Calculated properties

Within r2SCAN, Fe in an interstitial position in zinc-blende BN (charge state -1, 1 unpaired electron) is found to have a Fe–N distance (2nd to 3rd nearest N atoms) of 1.87 Å, a bond-stretching force constant between iron and each of its 2nd to 3rd closest nitrogen atoms of 17.3 eV/Å², a separation between iron and its 4th closest neighboring nitrogen atom of 1.95 Å and a bond-stretching force constant k between Fe and its 4th closest N atom of 13.3 eV/Å².